La$_2$Co$_5$B$_4$ [C2/m, #12] | r2SCAN meta-GGA | V$_{zz}$(La): -6.87 ×10²¹ V/m² | EFG asymmetry parameter η at the La site: 0.26 | magnitude of the La quadrupole coupling constant: 34.2 MHz | highest ν$_{NQR}$(La): 7.28 MHz
CuSbTe3 [P21/m] | r2SCAN+rVV10 | V$_{zz}$(Cu): -4.53 ×10²¹ V/m² | EFG asymmetry parameter η at the Cu site: 0.22 | magnitude of the Cu quadrupole coupling constant: 24.1 MHz | highest ν$_{NQR}$(Cu): 12.1 MHz | V$_{zz}$(Sb): -11.7 ×10²¹ V/m² | EFG asymmetry parameter η at the Sb site: 0.50
Sr$_5$Ga$_5$Si [P-6m2, #187] | r2SCAN meta-GGA | V$_{zz}$(Si): -0.42 ×10²¹ V/m² | EFG asymmetry parameter η at the Si site: 0.00
ZnCrAsO$_6$ [P4$_2$nm, #102] | r2SCAN+U | V$_{zz}$(Zn): -3.41 ×10²¹ V/m² | EFG asymmetry parameter η at the Zn site: 0.18 | magnitude of the Zn quadrupole coupling constant: 10.1 MHz | highest ν$_{NQR}$(Zn): 3.00 MHz | V$_{zz}$(Cr): 5.27 ×10²¹ V/m² | EFG asymmetry parameter η at the Cr site: 0.34